Calculated properties

* Ta3AlB4 (Pmmm): r²SCAN mean imaginary dielectric constant ε₂ due to interband transitions at wavelengths of 800 to 2500 nm 29
* CaNi2O6Ru (#146): r²SCAN+U effective mass of electrons 8.20 m₀